{"formula": "ordered AlSe0.75S0.25", "sg": "P3m1", "xc": "HSE06 hybrid DFT", "calculated largest energy gap near the Fermi level [eV]": 1.940, "calculated electronic gap between occupied and empty levels [eV]": 1.940}
{"formula": "In3Al2P2As3", "sg": "R3m", "xc": "SevenNet-l3i5+D3(BJ) (machine-learned potential)", "mean atomic volume [Å³/atom]": 25.1}
{"formula": "CoAl", "sg": "R-3m", "case": "(10-10) surface, 6.2 Å film", "xc": "DFT (PBEsol)", "specific surface energy [J m-2]": 1.71}
{"formula": "ordered Mg0.5Zn0.5O (110)", "sg": "P4/mmm", "case": "8.5 Å film", "xc": "revPBE", "CBM depth below vacuum [eV]": 2.93}
{"formula": "cubic strontium titanate", "sg": "Pm-3m", "case": "neutral oxygen vacancy, 40-atom cell", "measured": "undoped SrTiO3 (cubic perovskite, Pm-3m): band gap = 3.2 eV", "xc": "DFT (PBE)", "calculated largest energy gap near the Fermi level [eV]": 2.037, "calculated electronic gap between occupied and empty levels [eV]": 0.000}
{"formula": "ZnAl", "sg": "R-3m", "case": "In substituting for Al, 1 in 16", "xc": "PET-OMat-S (machine-learned potential)", "ΔE_sub [eV]": 0.59}
{"formula": "zinc-blende Si0.5Ge0.5", "xc": "GFN1-xTB (tight binding)", "bulk modulus B0 [GPa]": 76}
{"formula": "beta-brass (CuZn)", "sg": "Pm-3m", "case": "(110) surface, 10.5 Å film", "xc": "DFT-LDA", "workfunction [eV]": 5.01}
{"formula": "tungsten digermanide (110)", "sg": "I4/mmm", "case": "11.7 Å film", "xc": "RPBE", "workfunction [eV]": 4.03}
{"formula": "GeBi2Se2Te2 (10-11)", "sg": "R-3m", "case": "3.6 Å film", "xc": "DFT (PBEsol)", "⟨dNN⟩ [angstrom]": 2.764, "film thickness (nucleus to nucleus) [angstrom]": 2.327, "shortest interatomic contact [angstrom]": 2.625}
{"formula": "AgCu2Sn", "sg": "P21/m", "case": "(010) surface, 8.9 Å film", "xc": "DFT (PBE)", "specific surface energy [J m-2]": 0.69}
{"formula": "brucite MgH2O2", "sg": "P-3m1", "case": "sheet, 3 layers", "xc": "optB86b-vdW", "CBM depth below vacuum [eV]": 1.58}